Computed values

At the r²SCAN+DMFT at 600 K with a fixed double counting, paramagnetic, with an assumed rate for phonons level, Mn8Co (I4/mmm) shows an electrical resistivity at 600 K from dynamical mean-field theory of 123 μΩ·cm and a DFT+DMFT thermopower S(600 K) of -6.6 uV/K.